Calculated properties

Task: estimate the r²SCAN+D4 result for 2H-tungsten ditelluride [No. 194].
Answer: magnetic moment per atom 0.00 Bohr magnetons per atom

Task: estimate the r2SCAN result for CaZn5(21-31) surface [No. 191].
Answer: surface energy γ 1.08 J m⁻²

Task: estimate the Eliashberg theory (on r²SCAN's linear response, with PBEsol's spin-orbit correction) result for Cu3Au-type ScIr3.
Answer: ξ_clean (r²SCAN, incl. spin-orbit coupling correction, if any) 41 nm, r2SCAN λ⟨ω²⟩ with spin-orbit correction where applied 233 meV² and Allen-Dynes logarithmic average frequency ωln (r2SCAN, any SOC correction included) 14.9 meV

Q: What does r²SCAN with the gap of HSE06, with independent particles give for PtSnS [P213]?
A: The optical constant k of the film at 248 nm is 2.35 and the film n at 248 nm is 2.16.